ωB97M-V//ωB97X-D3(BJ) predicts that the gas-phase ligand-exchange reaction MoOF4 + Zn(C2H5)2 → MoO(C2H5)F3 + Zn(C2H5)F (remark: not checked against measurements) has a H(products) − H(reactants) at 298 K of -14.4 kJ/mol, a Gibbs free energy of the products relative to the reactants at 100 °C and 1 bar of -15.6 kJ/mol, a Gibbs free energy of the products relative to the reactants at 200 °C and 1 bar of -16.3 kJ/mol, a Gibbs free energy of the products relative to the reactants at 300 °C and 1 bar of -17.1 kJ/mol and a Gibbs free energy of the products relative to the reactants at 400 °C and 1 bar of -18.0 kJ/mol.
ωB97M-V//ωB97X-D3(BJ) predicts that gaseous SbH2(NEt2) (name: (diethylamido)dihydridoantimony) (remark: not checked against measurements) has an ionization energy without geometry relaxation of 8.02 eV.
DFT (r2SCAN) predicts that an In atom (neighbours O at 2.05, 2.11, 2.13, 2.22 and 2.24 Å; nearest metal Zn at 3.06 Å; 4.64 Å from the defect) at an O vacancy with one H 2.7 Å away (charge 0; as H on metal; the missing O was bonded to 1 In and 3 Zn; the metals nearest to the vacant site are Zn at 1.8 Å, Zn at 1.9 Å, Zn at 1.9 Å, In at 2.6 Å and In at 2.9 Å) in amorphous oxide of In and Zn in the atomic ratio 1:2 (remark: not checked against measurements; a learned potential made the glass; it may ionize in a larger cell; this method's Ga and In couplings were 30 to 70% too small in two measured radicals; the isotropic part lacks core polarization; this form is never the stable one in HSE06) has an isotropic part of the ¹¹⁵In hyperfine tensor of 114 MHz, a principal ¹¹⁵In hyperfine coupling constant of least magnitude of 113 MHz, a ¹¹⁵In HFCC (intermediate-magnitude principal component) of 114 MHz and an A_max(¹¹⁵In) (hyperfine principal value of largest magnitude) of 116 MHz.
LAK with a full core hole on r²SCAN geometries gives an O atom (neighbours In at 2.12 Å (which has 5 O), In at 2.19 Å (4 O), In at 2.33 Å (5 O), Zn at 2.37 Å (4 O); 2.43 Å from the defect) at an O vacancy (charge +2; the missing O was bonded to 3 In; nearest metals In at 2.3 Å, In at 2.5 Å, In at 2.8 Å, In at 3.2 Å and In at 3.2 Å) in amorphous oxide of In and Zn in the atomic ratio 5:1 (remark: such values missed their lab check; a learned potential made the glass) an O K-edge absorption onset shift relative to the same atom without the defect of 0.27 eV and an E_centroid(with defect) − E_centroid(without defect) for the same atom's O K-edge absorption of -0.45 eV.
rev-vdW-DF2 predicts that Ni(CH2CHCH2)2(a) → Ni(CH2CHCH2)(a) + CH2CHCH2(a) at the Al-terminated Ni2Al3(10-11) surface (remark: this method puts whole depositions too far uphill) has a ΔEr (each adsorbed species calculated separately) of -0.89 eV.
r²SCAN molecular dynamics gives the recoil ejection of F from the surface of aminated monoclinic HfO2(001), with 3.8 bridging NH2 and 3.8 bridging OH per nm², then modified (added HF: 0.9 per nm²) (kick along the outward normal to the F atom, which has 2 F-Hf bonds to the surface and lies 1.60 Å below the highest atom, 1.06 nm² cell at 0 K, one trajectory after a recoil of 10.18 eV) (remark: the fragment may still share charge with the slab where its flight was stopped) an atomic-sphere-projected spin magnetic moment of the fluorine at 5.38 fs into the trajectory of 0.00 μB, an atomic-sphere-projected spin magnetic moment of the fluorine at 11.12 fs into the trajectory of 0.00 μB, an atomic-sphere-projected spin magnetic moment of the fluorine at 16.24 fs into the trajectory of 0.00 μB, an atomic-sphere-projected spin magnetic moment of the fluorine at 22.74 fs into the trajectory of 0.00 μB, an atomic-sphere-projected spin magnetic moment of the fluorine at 28.41 fs into the trajectory of 0.00 μB and an atomic-sphere-projected spin magnetic moment of the fluorine at 35.51 fs into the trajectory of 0.00 μB.
r²SCAN+rVV10 gives an N dangling-bond defect (two Si back bonds) near the nitrogen-incorporated SiO2/Si(110) interface (0.3 Å into the amorphous SiO2 from interface 2, total charge 0, reaction: N-H + H′2 → N-H′ + HH′) (remark: one path at one site in one model; the same calculation in HSE06 missed its lab check) an EIS − [E(neutral passivated site) + E(H2, gas)] of 0.18 eV, an energy at the top of the reaction barrier, taking the isolated uncharged passivated site plus H2 in vacuum as zero of 3.41 eV and a final-state energy EFS measured from the neutral passivated site and gas-phase H2 at infinite separation of 0.18 eV.
DFT (r2SCAN) predicts that a Ga atom (bonded to 4 O; 3.59 Å from the defect) at interstitial H (charge -1; as H on metal; nearest metals Ga at 1.5 Å, Ga at 2.6 Å, Ga at 2.6 Å, In at 2.9 Å and Zn at 3.2 Å) in amorphous In-Ga-Zn-O (In:Ga:Zn = 1:4:1) (remark: such values missed their lab check; a learned potential made the glass; usually not the lowest form at this charge; includes a lasting rearrangement of the glass) has a ⁷¹Ga NMR quadrupolar coupling parameter C_Q of 16.2 MHz and a ηQ of 0.24.
rev-vdW-DF2 gives the band of the wag of CH2 bonded to C and two Ru (the lower in wavenumber of 2 such; one mode per cell) at the reacting site after the step Et* → CH2=CH2* + H* (earlier: Et is adsorbed alone) on bare ruthenium (0001) substrate (1.0 nm² cell) (remark: such values missed their lab check in r2SCAN+rVV10; the product may have lower forms) a band position (harmonic approximation) of 1019 cm⁻¹.
r²SCAN molecular dynamics predicts that the recoil ejection of SiCl(OH) from the surface of 9.7 nm⁻² geminal-silanol α-quartz SiO2(0001) modified by Cl replacement of OH at 0.7 nm⁻² (kick along the outward normal to the group SiCl(OH) as a whole, which has 2 Si-O bonds to the surface and whose Si lies 1.60 Å below the highest atom, 1.44 nm² cell at 0 K, one trajectory after a recoil of 21.83 eV) has a potential energy gain after 7.49 fs of 2.43 eV, a potential energy gain after 15.15 fs of 5.42 eV, a potential energy gain after 24.83 fs of 8.62 eV, a potential energy gain after 35.63 fs of 11.32 eV, a potential energy gain after 50.92 fs of 13.90 eV and a potential energy gain after 68.92 fs of 15.33 eV.
ωB97X-D3(BJ) predicts that the gas-phase proton-transfer reaction Mo(CH3O)2Cl2 + CH3OH → Mo(CH3O)3Cl + HCl has a newly formed Mo–O bond distance in product 1 of 1.87 Å, a Mayer's bond order for the new molybdenum-oxygen bond in the first-listed product of 0.94, a q_Hirshfeld(Mo) in product 1 of 0.81 e, a length of the new hydrogen–chlorine bond in the second reaction product of 1.28 Å and a Mayer bond order (MBO) of the newly formed H–Cl bond in the second product of 0.99.
DFT (r2SCAN) predicts that CdSe (P63mc) (wurtzite structure, in shear on (10-10) along [-12-10], other stresses relaxed) has a Cauchy shear stress τ under 21% shear deformation of 2.11 GPa, a Cauchy shear stress τ under 24.5% shear deformation of 2.21 GPa, a Cauchy shear stress τ under 28% shear deformation of 2.27 GPa, a Cauchy shear stress τ under 31.5% shear deformation of 2.24 GPa and a Cauchy shear stress τ under 35% shear deformation of 2.06 GPa.
r²SCAN+rVV10 gives the clean NiAl(110) surface with an adsorbed Sb_4 cluster (unreacted with the surface) (remark: this method missed its lab check) an energy difference between heaped or upright and flat-lying structures (former minus latter) of 3.03 eV.
HSE06 on r²SCAN geometries gives a Ga atom (bonded to 4 O; 3.78 Å from the defect) at an O vacancy with one H 2.2 Å away (charge -1; as H on metal; the missing O was bonded to 2 Ga and 2 Zn; the metals nearest to the vacant site are Ga at 1.4 Å, Ga at 1.6 Å, Zn at 2.1 Å, Zn at 2.6 Å and Zn at 2.7 Å) in amorphous oxide of Ga and Zn in the atomic ratio 1:1 (remark: such values missed their lab check; a learned potential made the glass; metals trap two of the electrons) a ⁷¹Ga NMR quadrupolar coupling parameter C_Q of 14.2 MHz.
r²SCAN+rVV10 gives initially bare 4H-SiC(11-20) slab + 3.7 Cl nm⁻² (1.07 nm² cell) (remark: from a provisional projection) a pre-modification mean ICOHP of the back bonds to C that survive, at surface Si that becomes bonded to 1 added Cl of -8.46 eV and a final-state average ICOHP of the unbroken back bonds to C of surface Si atoms having 1 added Cl neighbors of -7.48 eV.
ωB97X-D3(BJ) predicts that the reactant complex of the gas-phase ligand exchange ScCp2Cl + Si2H6 → ScHCp2 + SiH3SiH2Cl (singlet) has a S_rel (298 K, 1 bar, separated reactants as zero) of -176.2 J/(mol K), a bond length d_Sc–Si of the additional bond between the two reacting species of 3.31 Å, a Mayer bond order (MBO) of the additional Sc–Si bond linking the reactants of 0.15 and an overall charge on the first reactant's atoms by Hirshfeld (stockholder) partitioning of -0.02 e.
dielectric-dependent range-separated hybrid r²SCAN predicts that Sn_Ge in free-standing puckered monolayer GeS (remark: a charge is only barely stable) has a maximum stable defect charge q_max of 0.00 e and a lower end of the range of stable charges of -1 e.
rev-vdW-DF2 predicts that inward transport of boron atoms at the (110)-oriented tungsten surface (1.8 B atoms/nm², from its most stable site on the surface to that up to 2.15 Å deep) (remark: not checked against measurements; a lower route may have been missed) has an overall barrier height excluding zero-point energy of 2.59 eV, a zero-point vibrational energy (ZPVE) correction to the barrier height of -0.01 eV and a prefactor of the rate constant at 300 °C of 6.1e+12 s⁻¹.
PBEsol on HSE06 geometries gives a Rh_C center in diamond (carbon) (charge 0, spin 1/2, about C3v symmetry, nucleus: C with 3 C at 1.48 to 1.52 Å and 1 Rh at 1.83 Å, 3.09 Å from the atom with the most spin, mean of 3 alike) an isotropic ¹³C hyperfine coupling constant of 0.66 MHz, a dipolar part of the ¹³C hyperfine interaction, (A∥ − A_iso)/2 of 3.02 MHz and a spin-up minus spin-down electron count in the atom's Voronoi cell of 0.031 electrons.
PBEsol on HSE06 geometries predicts that O on As's site next to S on As's site in zinc-blende GaAs (F-43m) (charge +1, spin 1/2, about Cs symmetry, nucleus: Ga with 4 As at 2.45 Å, 4.08 Å from the atom with the most spin, mean of 2 alike) (remark: this charge is never the stable one; the isotropic part lacks core polarization) has a ⁶⁹Ga isotropic hyperfine coupling of 81.6 MHz and an axial hyperfine coupling constant b of ⁶⁹Ga (with A∥ = a + 2b) of 5.71 MHz.
r²SCAN ΔSCF on r²SCAN+rVV10 geometries gives a surface Ga atom (bonded to 5 O, and to C of the adsorbate; 1.6 Å below the adsorbate-free surface's top heavy atom) beside the adsorbed product of the step O-GaMe2* → O-Ga(CH2)* + CH4 (earlier: GaMe3 binds at O-H and loses Me as CH4) on hydroxylated β-Ga2O3(010) surface with 5.8 terminal and 5.8 bridging OH groups per nm² (coverage 0.73 per nm²) (remark: its lab check passed, but had no case like this; the product may have lower forms) a binding energy offset of the gallium 2p3/2 photoemission peak from the substrate's own peak of -0.31 eV, a Ga 2p3/2 BE shift from the substrate line (initial-state part only) of -0.24 eV and a final-state component of the Ga 2p3/2 CLS (referenced to the substrate line) of -0.07 eV.
LAK on r²SCAN geometries predicts that an O atom (of a hydroxyl; neighbours In at 2.19 Å (which has 6 O), In at 2.20 Å (6 O), In at 2.32 Å (5 O); H at 1.005 Å; 1.01 Å from the defect) at interstitial H (charge +1; as a hydroxyl; nearest metals Ga at 2.6 Å, Zn at 2.6 Å, In at 2.7 Å, In at 2.7 Å and In at 2.7 Å) in amorphous In-Ga-Zn-O (In:Ga:Zn = 2:3:1) (remark: such values missed their lab check; a learned potential made the glass; the structure isn't a minimum in HSE06; includes a lasting rearrangement of the glass) has an electric quadrupole coupling constant C_Q of the O-17 nucleus of -4.83 MHz and a ηQ of 0.63.
HISS gives amorphous gallium zinc oxide (2:1 Ga:Zn) with one O replaced by N (at an O site originally bonded to Ga at 1.83 Å, Ga at 1.84 Å, Zn at 2.02 Å, Fermi level at the conduction band minimum, against ½N2 and ½O2) (remark: a learned potential made the glass; not checked against measurements, and a related check on crystals missed; one site in one model) an E_f (q = +1) of 7.11 eV and an E_f (q = -1) of 3.66 eV.
DFT (r2SCAN) predicts that a Ga atom (neighbours O at 1.81, 1.87, 1.88 and 1.89 Å; nearest metal Ga at 2.95 Å; 4.23 Å from the defect) at an O vacancy holding one H (charge 0; as H on metal; the missing O was bonded to 3 Ga; nearest metals Ga at 1.8 Å, Ga at 2.1 Å, Ga at 2.1 Å, In at 3.2 Å and Ga at 3.4 Å) in amorphous In-Ga oxide (In:Ga = 1:5) (remark: not checked against measurements; a learned potential made the glass; it may ionize in a larger cell; this method's Ga and In couplings were 30 to 70% too small in two measured radicals; the isotropic part lacks core polarization; this form is never the stable one in HSE06) has a Fermi contact term of the ⁶⁹Ga nucleus of 99.0 MHz, a smallest-magnitude principal component of the ⁶⁹Ga HFC tensor of 97.0 MHz, a principal ⁶⁹Ga hyperfine coupling constant of intermediate magnitude of 97.0 MHz and a principal value of A(⁶⁹Ga) with the largest magnitude of 104 MHz.
DFT (r2SCAN) gives Cr migration by the vacancy mechanism in HfN (Fm-3m) (on Hf's site, paired with a vacancy of Hf) a q_Bader(Cr) at the transition state of 0.98 e, a μ(Cr) at the transition state of 2.74 μB, a transition-state relaxation volume of 1.9 Å³ and a nearest chromium-nitrogen distance at the transition state of 2.03 Å.
r²SCAN molecular dynamics predicts that the N PKA in boron nitride (F-43m, cubic) (bonded to 4 B, 184-atom cell at 0 K, kicked about 3° off [111], 68° from pointing at a bonded neighbour, on a line that passes 0.2 Å from the B atom 4.7 Å ahead) has a maximum PKA displacement at a recoil energy of 11.9 eV of 1.02 Å, a maximum PKA displacement at a recoil energy of 14.3 eV of 1.13 Å, a maximum PKA displacement at a recoil energy of 17.2 eV of 1.24 Å, a maximum PKA displacement at a recoil energy of 20.6 eV of 1.37 Å, a maximum PKA displacement at a recoil energy of 24.8 eV of 1.52 Å and a maximum PKA displacement at a recoil energy of 29.7 eV of 1.73 Å.
optB88-vdW on rev-vdW-DF2 geometries predicts that an ordered monolayer of the carboxylic acid C9H18O2 (R-COOH → RCOO* + ½ H2, R = octyl) on bare CoSi2(111), ending in a Si-Co-Si trilayer (4.1 molecules per nm², 2 per cell) (remark: not checked against measurements) has a reaction energy per molecule relative to the uncoated surface and gas-phase molecules (negative = favorable) of -2.10 eV.
HISS predicts that Zn on Si's site next to interstitial O in diamond cubic Si (Fd-3m) (net spin 1 μB at charge -1 and 0 μB at charge -2) (remark: the pair isn't bound at some charges; one vibration describes it poorly; from an extrapolated curve; such barriers missed their lab check, and real ones can be far lower) has a classical hole-capture energy barrier from the crossing of the configuration-coordinate curves, initial charge -2 of 1.77 eV.
G0W0@ωB97X-D3(BJ)//ωB97X-D3(BJ) predicts that gaseous InMe2(SiMe3) (name: dimethyl(trimethylsilyl)indium) (remark: not checked against measurements) has a binding energy of occupied level 8, counted from the highest, with levels of like energy grouped of 14.5 eV, a binding energy of occupied level 9, counted from the highest, with levels of like energy grouped of 15.5 eV, a binding energy of occupied level 10, counted from the highest, with levels of like energy grouped of 21.0 eV, a binding energy of occupied level 11, counted from the highest, with levels of like energy grouped of 21.4 eV, a binding energy of occupied level 12, counted from the highest, with levels of like energy grouped of 21.9 eV and a binding energy of occupied level 13, counted from the highest, with levels of like energy grouped of 22.9 eV.
rev-vdW-DF2 predicts that MoOCl4 on Mo(321) with 7.2 preadsorbed CH3 per nm² (1.11 nm² cell) (remark: this method missed its lab check on clean surfaces; the layer rearranges into a higher form than its reference, and a lower one may exist; the search may have missed a lower arrangement of the layer) has an E_ads (negative if bound) of -3.30 eV.
ωB97M-V/C-PCM//B3LYP-D4 predicts that acid hydrolysis of the Ga–Sb bond in the GaSb cluster model GaCl2(H2O)-SbH2 by aqueous H3O⁺ (3 further explicit waters, etchant at 1 mol/L, hydrolysis) (remark: this method missed its lab check; the vibrations don't confirm a saddle; includes the metal's uptake of water; the metal may hold too few waters) has a ΔG‡(TS2) with respect to the separated reactants for Ga–Sb bond scission at 25 °C of 48.9 kJ/mol.
RPBE on rescaled r²SCAN geometries predicts that the F_Rh–O_i pair (with F off-center) in rhodium (Fm-3m, cubic) (108-site supercell) (remark: not checked against measurements; may include binding to the vacancy beside F; the interaction reaches far, so further shells and periodic images may matter) has a binding energy Eb in the most energetically favorable arrangement identified (positive values indicate attraction) of 1.179 eV.